Simulation summary

| compound | space group | method | calculated band gap E_g [eV] |
|---|---|---|---|
| ThS2Br2 | C2/m | HSE06 | 3.1 |
| SnGeTe3 | P-31m | HSE06 | 0.0 |